Computed values

When a regular O atom near the interface of SiO2 on Si0.5Ge0.5(001) strained to Si (0.5 Å into the amorphous SiO2 from interface 1, total charge +1, reaction: H in a bond of the channel → H on the interface's O) is calculated with r2SCAN + transition-state theory with a kT/h prefactor (remark: one path at one site in one model; the reactants have a lower arrangement; not checked against measurements), the log10 of the ZPE-corrected forward rate constant in s⁻¹ at 125 °C is -4.8 and the log10 of the ZPE-corrected forward rate constant in s⁻¹ at 400 °C is 2.7. We ran LAK on r2SCAN geometries on an O atom (bonded to 2 In and 1 Zn at 2.02 to 2.34 Å) in non-crystalline In-Zn oxide of metal composition In:Zn = 2:1 (non-defective cell, melt-quench realization 6) (remark: such values missed their lab check; a learned potential made the glass) and found that its ¹⁷O C_Q is -4.86 MHz. We ran HSE06 on In on P's site near the interface of Al2O3 on In-terminated InP(001) (4.7 Å into the InP from interface 2, the lower cation-terminated (001) face of InP against Al2O3, at a site bonded to 4 In) (remark: one site in one model; this method missed its lab check) and found that its 115In isotropic hyperfine interaction at the main spin-bearing atom, charge state +3 is -339.6 MHz. We ran DD-PBE0 on interstitial O in amorphous In-Ga oxide (In:Ga = 1:1) (at a site where it rests at charge 0 as a peroxide ion, with O bonded to Ga at 1.89 Å, In at 2.21 Å, and O bonded to In at 2.15 Å, Ga at 2.27 Å, In at 2.37 Å) (remark: a learned potential made the glass; not checked against measurements, and a related check on crystals missed; one site in one model) and found that its (2-/0) defect level below the bottom of the conduction band is 1.60 eV and its (2-/0) defect level above the top of the valence band is 1.91 eV. When interstitial Ar in orthorhombic YF3 (Pnma) is calculated with r2SCAN with HSE06 band edges (remark: the carriers may be the host's own; a lower state may be missing; a further charge may be stable), the q_max (stable charge states) is 0.00 e. When an N vacancy near the interface of SiO2 on the polar faces of Al0.25Ga0.75N (5.9 Å into the Al0.25Ga0.75N from interface 2, the N face, (000-1), of Al0.25Ga0.75N against SiO2, total charge +1, reaction: the N vacancy + H2 → 2 H on its cations) is calculated with r2SCAN (remark: one path at one site in one model; the H2 is bound to the site; a doubtful saddle; no saddle lies above both ends; not checked against measurements), the energy of the transition state relative to the final state is 2.18 eV. We ran r2SCAN ΔSCF on r2SCAN+rVV10 geometries on a Si atom (in H8NSi3; bonded to 2 H and N, and to 4 Cu of the surface) of reacted trisilylamine (split into H8NSi3 (on Cu) and H (on Cu)) on uncovered (100) face of copper (adsorbed at a surface density of 0.99 × 10¹⁴ per cm²) (remark: not checked against measurements; other products may be lower) and found that its Si 2p3/2 CLS (reference: Si bonded to 3 H and N in SiH3(NSi2H6) gas, WF of the adsorbate-free surface added) is -2.17 eV, its initial-state part of the Si 2p3/2 shift (relative to Si bonded to 3 H and N in gaseous SiH3(NSi2H6), after adding the adsorbate-free surface's work function) is 1.06 eV and its final-state (screening) part of the Si 2p3/2 shift (relative to Si bonded to 3 H and N in gaseous SiH3(NSi2H6), after adding the adsorbate-free surface's work function) is -3.23 eV. We ran RPBE on r2SCAN geometries on a Ti substitutional on Al in cubic rhodium aluminide (RhAl) (Pm-3m) (rich limits from the elemental reference phases or the onset of spontaneous vacancy formation, neglecting secondary compound phases) (remark: not checked against measurements) and found that its solution energy of Ti under Rh-rich conditions, relative to bulk Ti is -1.42 eV and its solution energy of Ti under Al-rich conditions, relative to bulk Ti is 0.17 eV. When MoN(CO)2* dissociation to Mo(CO)2* and N* on β-Mo2N(001) (Mo/N termination) is calculated with RPBE//rev-vdW-DF2, the intrinsic activation energy of the surface step, from the adsorbed reactant is 0.77 eV. We ran PBEsol on the band of the Si-O stretch of O bonded to Hf and Si (one mode per cell) at the reacting site after the step O-H* + HfCp2Me2 → O-Hf(C5H5)2Me* + CH4 on α-cristobalite SiO2(101) with a single-silanol density of 4.9 nm⁻² (cell covering 1.6 square nanometres) (remark: not checked against measurements; the product may have lower forms) and found that its IR intensity per cell from the dynamic dipole normal to the surface is 320 km/mol. When CH3Cl on Al-terminated ZrAl3(110) with the ZrAl₃-type (D0₂₃) structure is calculated with rev-vdW-DF2, the shortest Cl–Al bond length between adsorbate and surface is 2.72 Å, the maximum C-H bond length within the adsorbate is 1.10 Å and the adsorbate C–Cl bond length is 1.81 Å. We ran r2SCAN+rVV10//rev-vdW-DF2 on Ru(chd)(CO)3 adsorbed on Ru(10-15) precovered with 5.9 NH per nm² (1.69 nm² cell, chd: 1,3-cyclohexadiene) (remark: the same calculation in rev-vdW-DF2 missed its lab check on clean surfaces; the layer rearranges into a higher form than its reference, and a lower one may exist; an adsorbed state may be short-lived; it may split as it lands; the search may have missed a lower arrangement of the layer; it binds differently on the clean surface) and found that its ΔΔE_ads vs. clean surface (positive = weaker binding) is 1.85 eV. We ran HSE06 on the Ti–N complex (Ti_Hf–N_i) in baddeleyite-type hafnia (N↑ − N↓ equivalent to 0 μB at q = +3 and 1 μB at q = +2, higher-lying local minimum at q = +3) (remark: the host also self-traps holes; such energies were too low in their lab check) and found that its E_abs for hole photoemission to the valence band from q = +3 (vertical) is 2.72 eV. When gaseous RuCl (name: ruthenium monochloride) is calculated with binary-encounter-Bethe (BEB) theory on G0W0 levels//ωB97X-D3(BJ) (remark: not checked against measurements), the Maxwellian electron-impact ionization rate coefficient at T_e = 2 eV is 7.1e-16 m³/s, the Maxwellian electron-impact ionization rate coefficient at T_e = 3 eV is 4.5e-15 m³/s, the Maxwellian electron-impact ionization rate coefficient at T_e = 5 eV is 2.3e-14 m³/s and the Maxwellian electron-impact ionization rate coefficient at T_e = 10 eV is 9.7e-14 m³/s. We ran HSE06 on r2SCAN geometries on a Zn atom (bonded to 4 O; 2.28 Å from the defect) at interstitial H (charge -1; as a hydroxyl; nearest metals Zn at 2.3 Å, Zn at 2.4 Å, Ga at 2.5 Å, Ga at 2.6 Å and Zn at 2.7 Å) in amorphous oxide with a metal composition of In:Ga:Zn = 2:3:1 (remark: such values missed their lab check; a learned potential made the glass; metals trap two of the electrons, and in HSE06 such forms are almost never as stable as charge +1) and found that its ⁶⁷Zn quadrupolar coupling constant C_Q is -15.0 MHz. When N at an interstitial site in monoclinic zirconium dioxide (P2_1/c) (N↑ − N↓ equivalent to 0 μB at q = +1 and 1 μB at q = 0, higher-lying local minimum at q = +1) is calculated with r2SCAN (remark: a lower electronic state was found; one charge is never the lowest (negative U); such values missed their lab check), the reorganisation energy λ for q = +1, starting at the q = 0 equilibrium geometry is 1.65 eV. We ran LC-ωPBE-D3(BJ)/SMD//B3LYP-D4 with no outer waters on the aqueous conversion of [VF4(OH)(H2O)]⁻ (octahedral, doublet) to [VF4(OH)]⁻ (trigonal bipyramidal, doublet) (mass-balanced with liquid-phase water) (remark: not checked against measurements) and found that its standard Gibbs energy difference (products − reactants) at 25 °C is -4.6 kJ/mol. When polar orthorhombic (Pca21) HfO2 with Gd on 12.5% of the cation sites and compensating vacancies on 3.12% of the O sites ((001) layer under equibiaxial strain of 0%, one Hf28Gd4O62 special quasi-random cell, domain-wall-free polarization reversal through the tetragonal phase) is calculated with r2SCAN+rVV10 (remark: not checked against measurements), the switching barrier E_b is 45.5 meV per formula unit, the energy difference between the reversed and initial states at fixed dopant positions is 41.7 meV per formula unit and the P_s = ΔP/2 along the c axis is 37.0 μC/cm2. We ran PBEsol on r2SCAN geometries on Fe migration by the vacancy mechanism in Re (P63/mmc) (on Re's site, paired with a vacancy of Re) (remark: the same calculation in r2SCAN missed its lab check on differences between solutes) and found that its Q with thermal equilibrium vacancies is 5.20 eV and its E_a for diffusion at constant c_v is 1.71 eV. When thermal ALD of NiSi2 on Si-terminated NiSi2(111) from Ni(dmap)2, then SiCl4, then H2 (doses: 10 Pa for 2 s then 100 Pa for 10 s then 100 Pa for 10 s, with 5 s purges, dmap: 1-dimethylamino-2-propoxide) is calculated with a mean-field microkinetic model on r2SCAN+rVV10//rev-vdW-DF2 (worse than guessing on published processes) (remark: this model missed its lab check; growth from the precursor alone may be false; the model has no sink for the precursor's carbon, so any that stays limits growth; some by-products' volatility is assumed; saturation is unsure, as dense layers rebuild the surface; no growth of NiSi2, with solid SiO2 favoured; that may be false, as this functional puts deposition too far uphill), the net number of Ni atoms deposited per unit area per cycle at 300 °C is 0.0050 atoms/nm². When N2H4(a) → NH2NH(a) + H(a) on Ir(211) precovered with 1.6 hexafluoroacetylacetonato ligands/nm² (1.82 nm² cell, hfac: hexafluoroacetylacetonate) is calculated with rev-vdW-DF2 (remark: this method missed its lab check on clean surfaces' barriers), the intrinsic activation energy of the surface step, from the adsorbed reactant is 1.01 eV and the E_a of the reverse step, with the products adsorbed apart as the reference is 0.98 eV. We ran LDA on r2SCAN+rVV10 geometries on a short-circuited Ir(111)/Hf0.5Zr0.5O2(111)/Ir(111) capacitor with the film in the ferroelectric Pca2_1 phase (6 cation planes thick, ordered alloy, fcc Ir strained to fit the film, abrupt single-domain model, polarization counted from cubic fluorite, with 1/2 N added for each outermost cation at its top interface) (remark: not checked against measurements) and found that its Δ[(φ_n,top + φ_n,bottom)/2] between polarization states (up − down) is -0.31 eV and its energy difference between polarization states (up minus down) is -0.16 J/m². When an In atom (bonded to 5 O; to 6 O without the defect; 2.16 Å from the defect) at an O vacancy (charge 0; the missing O was bonded to 4 In; nearest metals In at 1.5 Å, In at 2.2 Å, In at 2.2 Å, In at 2.5 Å and In at 3.7 Å) in non-crystalline In-Ga oxide of metal composition In:Ga = 3:1 is calculated with LAK on r2SCAN geometries (remark: such values missed their lab check, which had only other elements; a learned potential made the glass; the sign means little, as η is near 1), the ¹¹⁵In C_Q is -72 MHz. When the Be–Be complex (Be_Ga–Be_Ga) in β-gallium(III) oxide (C2/m) (charge -1, spin 1/2, on the Ga site with 4 O at a mean 1.84 Å and the Ga site with 4 O at a mean 1.84 Å, about Cs symmetry, nucleus: O with 3 Ga at 1.84 to 1.94 Å, 2.64 Å from the atom with the most spin) is calculated with HSE06, the principal component of A(¹⁷O) with the smallest absolute value is -3.99 MHz, the intermediate-magnitude principal value of the ¹⁷O hyperfine tensor is -4.05 MHz, the principal component of A(¹⁷O) with the largest absolute value is -35.5 MHz and the core-polarization contribution to the ¹⁷O isotropic hyperfine coupling constant is 8.64 MHz.